DFT results

With r2SCAN on HSE06 geometries, we obtain for sulfur incorporated on the oxygen sublattice complexed with tungsten incorporated on the hafnium sublattice in m-HfO$_2$ (charge +1, spin 1/2, on the O site with 4 Hf at a mean 2.20 Å, about C1 symmetry, nucleus: Hf with 7 O at 2.03 to 2.25 Å, 3.27 Å from the atom with the most spin, mean of 2 alike) a Voronoi spin population of the atom of 0.007 electrons.